{"formula": "Ba2PdPH", "sg": "P21/m, #11", "case": "(010)-oriented surface, 8.8 Å film", "xc": "AM05", "VBM depth below vacuum [eV]": 2.18}
{"formula": "La3GeS2", "sg": "P-3m1, #164", "case": "substitutional antimony impurity at the germanium site (SbGe), 1 in 4", "xc": "optPBE-vdW", "mean density of states in a window of roughly ±0.4 eV centred on EF [states/eV per atom]": 0.515}
{"formula": "Al4SnSiTe2", "sg": "I-4", "xc": "WC", "cell volume per atom [A^3/atom]": 28.0}
{"formula": "L12 PtNi3", "sg": "Pm-3m, #221", "case": "substitutional copper impurity at the platinum site (CuPt), 1 in 8", "xc": "HSE06", "remark": "doubtful: it includes the strain energy of another functional's geometry", "ΔE_sub [eV]": -1.69}
{"formula": "PtNi12Sb3", "sg": "P4/mmm, #123", "case": "substitutional cobalt impurity at the nickel site (CoNi) (site 5 of 5), 8.33% Co", "xc": "PBEsol+DMFT", "largest paramagnetic-state d-shell local moment at long times [μB]": 0.430, "max. instantaneous d moment [μB]": 1.465}
{"formula": "SrCaAg", "sg": "I4mm, #107", "xc": "optPBE-vdW", "remark": "without LO-TO splitting", "highest optical phonon frequency at Γ [cm^-1]": 151}
{"formula": "VPt2Se6", "sg": "P-31m, #162", "xc": "r²SCAN+D3(BJ)", "mean density of states in a window of roughly ±0.4 eV centred on EF [states/eV per atom]": 0.514, "spin polarization near the Fermi level [%]": 60.91, "highest spin magnetic moment among all atomic sites [μB]": 1.689}
{"formula": "HfTi5N4", "sg": "P-1, #2", "case": "neutral nitrogen vacancy (VN) (next to 1 Hf and 5 Ti), 30-atom cell", "xc": "r2SCAN", "mean density of states in a window of roughly ±0.4 eV centred on EF [states/eV per atom]": 0.584}
{"formula": "Sr3LaPt8", "sg": "Cm, #8", "case": "neutral strontium vacancy (VSr) (next to 3 La, 12 Pt and 1 Sr), 36-atom cell", "xc": "BEEF-vdW", "mean density of states in a window of roughly ±0.4 eV centred on EF [states/eV per atom]": 0.576}
{"formula": "TaPtS2Se2", "sg": "Cm", "case": "sheet, 3 layers", "xc": "r²SCAN+D3(BJ)", "cleavage energy Ecl [J/m^2]": 0.47}
{"formula": "fergusonite LuNbO4", "sg": "C2/c", "case": "(010) surface, 10.8 Å film", "xc": "HISS+SOC", "theoretical E_gap [eV]": 5.85}
{"formula": "SrCu3O4", "sg": "Pm-3n, #223", "case": "neutral oxygen vacancy (VO), 32-atom cell, from the pure elements", "xc": "SevenNet-0 (machine-learned potential)", "energy of formation [eV]": 1.80}
{"formula": "Y3Co2Ni", "sg": "P4/mmm", "case": "(110) surface, 9.4 Å film", "xc": "r²SCAN+rVV10", "γ_surf [J/m^2]": 1.60}
{"formula": "TiSn4S2Se8", "sg": "P3m1, #156", "case": "substitutional phosphorus impurity at the sulfur site (PS) (site 2 of 2), 1 in 6", "xc": "N12", "remark": "doubtful: it includes the strain energy of another functional's geometry", "ΔE_sub [eV]": 1.75}
{"formula": "Ta2WCN2", "sg": "P3m1, #156", "case": "neutral nitrogen vacancy (VN) (next to 6 Ta), 24-atom cell", "xc": "r2SCAN", "mean density of states in a window of roughly ±0.4 eV centred on EF [states/eV per atom]": 0.230}
{"formula": "HgIn4As4Se", "sg": "R3m, #160", "xc": "r2SCAN", "a-axis length [Å]": 4.327, "c lattice constant [Å]": 53.14}